r²SCAN on HSE06 geometries predicts that the Zn-Sn pair (Zn_Si–Sn_Si) in Si (q = -1, S = 1/2, approximately C_3v symmetry) has a total net spin on silicon atoms of 0.57 electrons, a total net spin on tin atoms of 0.28 electrons and a total net spin on zinc atoms of 0.14 electrons.